r²SCAN gives H(As) in ordered AlSb0.125As0.875 [F-43m, cubic] (an ordered alloy, on the 24g site with 4 Al neighbours at a mean 2.47 Å) a net atomic charge of H from Bader analysis, defect charge state +2 of -0.83 e, a net atomic charge of H from Bader analysis, defect charge state 0 of -0.82 e and a net atomic charge of H from Bader analysis, defect charge state -1 of -0.83 e.